When the Hᵢ defect in ordered Hf₀.₅Zr₀.₅O₂ (space group Pc, #7) (polar orthorhombic phase, Hf and Zr in alternate (001) planes, charge 0, spin 1/2, about C1 symmetry, nucleus: Zr with 7 O at 2.10 to 2.29 Å and 1 H at 2.56 Å, with the most spin) is calculated with PBEsol on HSE06 geometries (remark: not checked against measurements; this charge is never the stable one), the quadrupolar coupling constant of ⁹¹Zr is 24.9 MHz.

We ran HSE06 on the Hᵢ–Fᵢ complex in monoclinic ZrO₂ (charge -1, spin 1/2, about C1 symmetry, nucleus: Zr with 7 O at 2.11 to 2.30 Å and 1 H at 2.43 Å, with the most spin) (remark: not checked against measurements; this charge is never the stable one; the sign means little, as η is near 1) and found that its quadrupolar coupling constant of ⁹¹Zr is 15.2 MHz and its electric field gradient asymmetry parameter is 0.94.